## NiPtBi2 (P-3m1)
HSEsol results
theoretical bandgap: 0.00 eV

## K$_2$Li$_2$TiSe$_4$ (potassium lithium titanium selenide) (#21), under +2.25% shear between [100] and [001]
r2SCAN meta-GGA results
ε(0): 10.7

## Ba2Pt3 (P-3m1)
LAK results
electronic density of states near the Fermi level (within about 0.4 eV): 0.640 states/eV per atom

## W8AlC3 (P422)
HSE06 hybrid DFT results
bulk modulus: 323 GPa